DFT results

With r2SCAN, we obtain for the (101) surface of Ti3GeO8 (space group C222) a surface energy σ of 0.79 J/m^2.

Calculations on the (021) surface of InB3O6 (space group C2) with r2SCAN yield a surface energy σ of 0.92 J/m^2.

With r2SCAN, we obtain for a (011)-oriented Ca3 Hg1 surface (space group Pnma) a surface energy σ of 0.59 J/m^2.

With r2SCAN, we obtain for a (100)-oriented Al1 B3 Fe10 surface (space group Fm-3m) a surface energy σ of 2.54 J/m^2.